Calculated properties

LaAu3Ge (Cm)
functional: DFT-r2SCAN
electronic density of states N(EF) with SO coupling: 0.43 per eV per atom